{"compound": "an intermediate of the gas-phase ligand exchange MoO2I2 + Al(CH3)2Cl → MoO2ClI + Al(CH3)2I", "system": "singlet, with both the old and the new bonds", "method": "ωB97X-D3(BJ)", "scissile Mo–I bond distance [Å]": 2.75, "Mo-I MBO (bond broken on reaction)": 0.80, "scissile Al–Cl bond distance [Å]": 2.27, "Al-Cl MBO (bond broken on reaction)": 0.64, "r(Mo–Cl) for the bond made in the reaction [Å]": 2.57, "Mayer bond order of the new Mo–Cl bond made by the reaction": 0.54}
{"compound": "polar orthorhombic (Pca21) ZrO2 with Y on 12.5% of the cation sites, Ge on 6.25% of the cation sites and compensating vacancies on 3.12% of the O sites", "system": "stress-free, one quasi-random Zr26Y4Ge2O62 cell", "method": "r²SCAN+rVV10", "remark": "the polar phase is strongly distorted", "CN_eff(O)": 3.1, "mean bond length at O sites [Å]": 2.110}
{"compound": "In-Ga-O in the amorphous phase (In:Ga at. ratio 1:1)", "system": "O atom (bonded to 2 In and 1 Ga; 3.07 Å from the defect) at an O vacancy (charge 0; the missing O was bonded to 4 In; nearest metals In at 1.7 Å, In at 2.1 Å, In at 2.5 Å, In at 2.6 Å and Ga at 3.8 Å)", "method": "LAK on r²SCAN geometries", "remark": "such values missed their lab check; a learned potential made the glass; includes a lasting rearrangement of the glass", "oxygen-17 quadrupolar coupling C_Q [MHz]": 3.81}
{"compound": "amorphous InGaZnO4 of low density (5.53 g/cm³)", "system": "Ga atom (bonded to 4 O at 1.83 to 1.94 Å), defect-free, quenched sample 3", "method": "r2SCAN meta-GGA", "remark": "such values missed their lab check; a learned potential made the glass", "C_Q (e²qQ/h) of ⁷¹Ga [MHz]": 22.7, "η_Q": 0.61}
{"compound": "VAl10", "space_group": "Fd-3m, no. 227", "method": "optB88-vdW//rev-vdW-DF2", "ΔE_f [eV per atom]": -0.12}
{"compound": "HN(CH3)2 adsorbed on the Mo(321) surface", "method": "r²SCAN+rVV10//rev-vdW-DF2", "remark": "the same calculation in rev-vdW-DF2 missed its lab check on binding energies", "harmonic ΔG_ads at 200 °C, 10 Pa [eV]": -0.32, "harmonic ΔG_ads at 300 °C, 10 Pa [eV]": -0.08, "harmonic ΔG_ads at 400 °C, 10 Pa [eV]": 0.16}
{"compound": "amorphous SiO2 with 4.1 OH/nm²", "system": "reaction [C2H3O2]* + Hf(NMe2)4 → NMe2* + [C2H3O2]Hf(NMe2)3 (Hf(NMe2)4 = tetrakis(dimethylamido)hafnium) at a full inhibitor layer of acetic acid (bound by AcOH + OH* → C2H3O2* + H2O; 3.4 per nm²), 1.45 nm² periodic slab, gas held at 10 Pa", "method": "transition-state theory on optB88-vdW//r²SCAN+rVV10", "remark": "not checked against measurements; from a constrained structure, not a true saddle; one patch of a glass that a learned potential made; the slab has a lower form; with estimated vibrations", "Arrhenius activation energy of the surface reaction starting from the adsorbed state at 250 °C [eV]": 0.21, "common logarithm of the forward reaction rate coefficient (per second, from the adsorbed state) at 250 °C": 11.1, "log10 of the reverse rate constant in s⁻¹ at 250 °C": 3.8, "log10 of the reaction probability per surface collision at 250 °C": -0.3}
{"compound": "diamond cubic Si", "space_group": "Fd-3m", "system": "B on Si's site next to Ga on Si's site, charge -1, spin 1/2, about C3v symmetry, nucleus: Si with 4 Si at 2.36 Å, 6.47 Å from the atom with the most spin, mean of 3 alike", "method": "HSE06 hybrid DFT", "remark": "probably depends on the cell's size; the isotropic part lacks core polarization", "isotropic hyperfine interaction with the ²⁹Si nucleus [MHz]": -2.42, "A_dip(²⁹Si) (A∥ = A_iso + 2A_dip) [MHz]": -1.73}
{"compound": "MeNH2 adsorbed on hydroxylated α-Al2O3(0001), with 15.3 bridging OH per nm²", "system": "coverage 0.73 per nm², intact", "method": "RPA+rSE@PBEsol//r²SCAN+rVV10", "remark": "not checked against measurements", "adsorbate binding energy E_b (more negative = stronger binding) [eV]": -0.53}
{"compound": "ordered PbZr0.5Ti0.5O3", "space_group": "R3m, no. 160", "system": "Mo at an interstitial site", "method": "r2SCAN meta-GGA", "remark": "this charge state isn't settled", "nearest-neighbour distance d_NN of Mo (neighbour: O), charge 0 [Å]": 2.15, "nearest-neighbour distance d_NN of Mo (neighbour: O), charge -1 [Å]": 2.15}
{"compound": "clean (10-10) surface of GaN", "system": "O atom (bonded to H and C, and to Ga of the surface; donating an H bond to N) of intact adsorbed EtOH, adsorbed at an areal density of 1.01/nm²", "method": "HSE06 ΔSCF on r²SCAN+rVV10 geometries", "remark": "not checked against measurements; at best metastable, as a reacted form is lower", "core-level O 1s binding-energy shift (relative to O bonded to H and C in gaseous EtOH) [eV]": -1.45}
{"compound": "wurtzite ZnO with Na on 16.7% of the cation sites and Al on 16.7% of the cation sites", "system": "stress-free, one quasi-random Zn32Na8Al8O48 cell", "method": "r²SCAN+rVV10", "mean BEC of Zn perpendicular to c [e]": 2.01, "mean Z*_zz of Zn (z ∥ c) [e]": 2.07, "mean BEC of Na perpendicular to c [e]": 0.99, "mean Z*_zz of Na (z ∥ c) [e]": 1.04, "mean BEC of Al perpendicular to c [e]": 2.65, "mean Z*_zz of Al (z ∥ c) [e]": 2.70}
{"compound": "Au", "space_group": "Fm-3m", "system": "twin lamella three spacings thick on (111), both faces together", "method": "LDA on r²SCAN geometries", "remark": "not checked against measurements", "fault energy per unit area [mJ/m²]": 29.6}
{"compound": "formation of [LaF4(H2O)3]⁻ from [LaF3(H2O)5] and F⁻ in aqueous solution with release of 2 H2O", "method": "ωB97M-V/SMD//B3LYP-D4 with no outer waters", "remark": "this method missed its lab check; the method's mean absolute error on like measurements is 8.1 log units", "log K for binding at 25 °C": 11.2, "Δ_rG⦵(25 °C) [kJ mol⁻¹]": -64.2}
{"compound": "a free-standing (-201) film of 6 cation layers cut from β (C2/m) Ga2O3", "system": "indexed on a 12.2 × 3.0 × 5.8 Å cell, in-plane lattice relaxed, with areas as cut, bare", "method": "one-shot HSE06 on r²SCAN+rVV10 orbitals and geometries", "remark": "not checked against measurements", "surface energy γ (mean of both faces) [J m⁻²]": 0.92, "energy relative to the bulk β (C2/m) phase [meV per cation]": 214.7}
{"compound": "AlN(10-10), with one NH2 on each top Al and one H on each top N", "system": "band of the rock of NH2 bonded to Al (mixed with the rock of CH3 bonded to Si; one mode per cell) at the reacting site after the step N-H* + SiMe3(NMe2) → N-SiMe3* + HNMe2, 0.9 nm² cell", "method": "rev-vdW-DF2", "remark": "not checked against measurements; the product may have lower forms", "integrated IR absorption intensity per cell, polarised along the surface normal [km/mol]": 0.3}